DFT results

crystal	space group	method	remark	bulk modulus divided by modulus of rigidity	v_l [km/s]	transverse speed of sound [km/s]	average elastic wave velocity v_m [km/s]	characteristic Debye temperature Θ [K]	κ_min [W m-1 K-1]
La3Mg3Ir2Au	No. 189	DFT-r2SCAN	metallic, and in good metals electrons carry most of the heat	2.82	3.65	1.79	2.01	210	0.50
La2Rh3IrSi4	No. 115	DFT-r2SCAN	metallic, and in good metals electrons carry most of the heat	2.63	5.28	2.65	2.98	341	0.87
ordered SrMg0.25Zn0.75	No. 123	DFT-r2SCAN	metallic, and in good metals electrons carry most of the heat	1.52	3.51	2.08	2.30	218	0.43
C18H20CoN4O6	No. 2	r²SCAN+rVV10	-	3.02	4.46	2.14	2.40	346	1.1
Y2Te3	No. 12	r²SCAN+rVV10	-	1.52	3.58	2.12	2.35	215	0.41
BaAu2AsSe4	No. 23	r²SCAN+rVV10	metallic, and in good metals electrons carry most of the heat	5.52	2.42	0.93	1.05	103	0.26
Mg3WO6	No. 14	DFT-r2SCAN	-	1.74	6.91	3.94	4.38	601	1.8
Y6Bi2SbSe3	No. 12	r²SCAN+rVV10	metallic, and in good metals electrons carry most of the heat	1.66	4.40	2.54	2.82	280	0.59
V6AuAl5	Immm	DFT-r2SCAN	metallic, and in good metals electrons carry most of the heat	1.40	6.40	3.87	4.28	519	1.3
ScZrAl	No. 107	DFT-r2SCAN	metallic, and in good metals electrons carry most of the heat	1.99	5.81	3.19	3.55	384	0.89
TbZrSb	No. 139	r²SCAN+rVV10	metallic, and in good metals electrons carry most of the heat	1.91	4.25	2.36	2.63	267	0.58
C10H12N2O4S	P-1	r²SCAN+rVV10	-	2.21	3.82	2.03	2.27	321	0.99
monoclinic In2Ge2O7	-	DFT-r2SCAN	-	2.78	6.26	3.08	3.46	439	1.3
Sc4MgAu5	P4/mmm	DFT-r2SCAN	metallic, and in good metals electrons carry most of the heat	2.68	3.93	1.96	2.20	245	0.61
SrIn2P2	No. 194	r²SCAN+rVV10	-	1.54	4.77	2.81	3.12	313	0.66
Cs4Mn3Cl10	No. 139	r²SCAN+U+rVV10	-	2.57	3.56	1.80	2.02	197	0.43
RhF3	Pnma	DFT-r2SCAN	-	1.95	4.50	2.48	2.77	359	1.0
C22H26Cd2N8O18	P-1	r²SCAN+rVV10	-	2.44	4.21	2.17	2.43	338	1.0
Y3Sc2	R-3m	DFT-r2SCAN	metallic, and in good metals electrons carry most of the heat	1.65	4.42	2.56	2.84	272	0.55
MgRhIrSn	F-43m	DFT-r2SCAN	metallic, and in good metals electrons carry most of the heat	3.53	4.63	2.10	2.37	282	0.79
ordered Mg0.5Cd0.5S	No. 33	DFT-r2SCAN	-	3.19	4.94	2.32	2.62	270	0.64
ScMg2Ag	No. 139	DFT-r2SCAN	metallic, and in good metals electrons carry most of the heat	2.01	4.93	2.70	3.01	326	0.76
Y8P3SeS4	No. 166	DFT-r2SCAN	metallic, and in good metals electrons carry most of the heat	1.53	6.00	3.54	3.93	416	0.92
HfNb6Sn6	P6/mmm	DFT-r2SCAN	metallic, and in good metals electrons carry most of the heat	1.51	5.06	3.00	3.32	359	0.81